First-principles data

## polar orthorhombic (space group No. 29) ZrO2 co-substituted with Al (12.5% of cation sites) and Ti (6.25% of cation sites) plus compensating O-site vacancies (3.12% of O sites), stress-free, single Zr26Al4Ti2O62 special quasirandom structure, lowest-barrier path found without constraints for polarization reversal in 32 formula units
LDA results
remark: not checked against measurements
polarisation switching barrier: 1.6 meV per formula unit